Computed values

According to r²SCAN, Ti2Pt3Cu3 (space group R32, no. 155) has a formation energy per atom of -0.6 eV/atom. At the r²SCAN level, LiBa2B5O10 (space group P21/m) shows a modulus of rigidity of 34.7 GPa, a Young's modulus (Y) of 90.5 GPa, a ν of 0.30, a theoretical density of 3.93 g/cm³, a bulk modulus B of 75.1 GPa and an A^U of 1.2. According to r²SCAN, Pd8GaTe2 (space group Immm) has an absorptive part of the interband relative permittivity at 3 eV of 11 and an absorptive part of the interband relative permittivity at 5 eV of 6.1. At the r²SCAN level, Y8RhZn2 (space group C2/m) shows an electron occupation of the 4d subshell per yttrium atom of 2.2, a band center ε_4d − EF of occupied Y states of -1.42 eV, an electron occupation of the 4d subshell per rhodium atom of 8.4, a band center ε_4d − EF of occupied Rh states of -2.74 eV, an electron occupation of the 3d subshell per zinc atom of 9.9 and a band center ε_3d − EF of occupied Zn states of -7.27 eV.